DFT results

Compound  Functional  Result
SrNbO3(100)/GaAs(110)  r2SCAN+rVV10  minimum distance across the interface d_min 1.94 angstrom; interface dipole -1.10 eV
Au(111) in contact with N-terminated Ta2N(0001)  r2SCAN+rVV10  interface separation energy 1.28 J/m2; work of adhesion (lesser of the work of separation and twice the metal surface energy) 1.28 J/m2; contact angle (CA) 87.5 °; interface spacing 1.92 angstrom
WSSe/PdSe2 bilayer  r2SCAN+rVV10  Eb 16.0 meV/Å^2; interlayer separation 3.39 angstrom; interface dipole -0.0665 eV
Li2Se(111)/SrCuAs(0001) heterostructure  r2SCAN+rVV10 with HSE06 band edges  hole barrier from the film into the substrate -2.43 eV; electron barrier from the substrate into the film 0.721 eV